Computed values

According to PET-OMat-S (machine-learned potential), monoclinic Ca8Te3SeH8 (C2/m) has a volume per atom of 19 Å³/atom.